Computed values

Task: estimate the PW91 result for the (110) facet of intermetallic CuAl4 (Immm) (slab thickness = 9.0 Å).
Answer: DOS within ~0.2 eV of EF 0.394 states/eV per atom

Task: estimate the DFT-PBE result for the (110) surface of Cd2V2O7 (C2/m) (5.5 Å film).
Answer: theoretical minimum vertical band gap 2.574 eV

Task: estimate the DFT-PBEsol result for the (11-20) facet of Ti4CoAlN2 (titanium cobalt aluminum nitride) (P-6m2) (slab thickness = 4.4 Å).
Answer: γ_surf 2.44 J m-2

Task: estimate the DFT-PBE result for the (11-20) facet of LiAgCl2 (lithium silver chloride) (R-3m) (slab thickness = 5.6 Å).
Answer: ionization potential 5.29 eV

Task: estimate the rev-vdW-DF2 result for the (001) surface of rutile VO2 (P42/mnm) (4.3 Å film).
Answer: theoretical bandgap energy 0.00 eV
When bulk VO2 (monoclinic) is measured, the band gap is 0.7 eV (semiconducting phase below 67 C).

Q: What does DFT-PBEsol give for the (001) facet of ordered Zr0.2Ti0.8N (Immm) (slab thickness = 22.7 Å)?
A: The work function Φ is 3.05 eV.

Q: What does HSE06@PBE give for gamma-indium monoselenide?
A: The theoretical bandgap energy is 0.86 eV.
When it is measured, the band gap is 1.25 eV (γ, single crystal, 298 K, PL peak energy, exfoliated multilayer flake about 20 nm thick, photoluminescence).

Q: What does DFT-PBEsol give for the (11-20) facet of intermetallic AlCu (R-3m) (slab thickness = 8.2 Å)?
A: The γ_surf is 1.36 J m-2.

Q: What does DFT-PBEsol give for Ba2Sr2HfNbTi2O12 (P-4m2)?
A: The atomic volume is 13.0 Å³/atom.

Task: estimate the revPBE result for the (11-20) surface of In2NAs (P3m1) (5.8 Å film) (remark: doubtful: it includes the strain energy of another functional's geometry).
Answer: γ_surf 0.27 J m-2

Task: estimate the DFT (LDA) result for the (11-20) facet of AlBN2 (P3m1) (slab thickness = 8.6 Å).
Answer: ionization potential 5.42 eV

Task: estimate the rev-vdW-DF2 result for ordered PtS0.75Se1.25 (P3m1).
Answer: DOS within ~0.4 eV of EF 0.221 states/eV per atom

Task: estimate the DFT-PBEsol result for B substituting for C (site 6 of 6) in MoSi5C6 (Cm) (1 in 18).
Answer: ΔE_sub 0.30 eV

Task: estimate the DFT-PBEsol result for Au2InSnBi2 (R3m) (remark: doubtful).
Answer: DOS within ~0.2 eV of EF 0.458 states/eV per atom

Q: What does PET-OMat-S (machine-learned potential) give for Ti substituting for Ta (12-fold site) in Ta3B4 (Immm) (1 in 15)?
A: The ΔE_sub is -1.04 eV.

Q: What does PBE+D3(BJ) give for the (11-20) facet of ordered Mg0.5Zn0.5O (R-3m) (slab thickness = 9.1 Å)?
A: The ionization potential is 4.86 eV.

Task: estimate the PET-OMat-S (machine-learned potential) result for Ca3GeN (Pm-3m).
Answer: modulus of rigidity (Hill average) 37.06 GPa, isotropic Young's modulus in the Voigt–Reuss–Hill (VRH) scheme 90.31 GPa, C11 101.2 GPa, C12 29.56 GPa, C44 37.90 GPa and Poisson's ratio (Voigt–Reuss–Hill average) 0.218

Task: estimate the DFT-PBEsol result for the (110) facet of ferroelectric sodium nitrite (slab thickness = 14.8 Å).
Answer: ionization potential 5.65 eV

Q: What does DFT (LDA) give for ScZnInO4 (R3m)?
A: The theoretical largest gap near EF is 1.838 eV and the theoretical energy gap between occupied and unoccupied states is 1.838 eV.

Task: estimate the rigid-ion Morse (force field) result for the (110) facet of manganosite (manganese(II) oxide) (slab thickness = 9.4 Å) (remark: not the ground state).
Answer: γ_surf 1.73 J m-2

Task: estimate the DFT-PBEsol result for the (100) surface of K2PtH4 (I4/mmm) (14.2 Å film).
Answer: slab thickness between the outermost nuclei 13.54 Å and minimum interatomic distance 1.636 Å

Task: estimate the DFT-PBEsol result for a neutral Cu interstitial in Ag2ZnO4 (silver zinc oxide) (I41/amd) (28-atom supercell).
Answer: largest displacement magnitude among host-lattice atoms 2.266 Å

Q: What does DFT-PBEsol give for the (11-20) facet of CaCd2As2 (calcium cadmium arsenide) (P-3m1) (slab thickness = 8.7 Å)?
A: The γ_surf is 0.72 J m-2.

Q: What does DFT-r2SCAN give for the (001) facet of gamma-CuTi-type ZrAg (slab thickness = 6.5 Å)?
A: The γ_surf is 2.61 J m-2.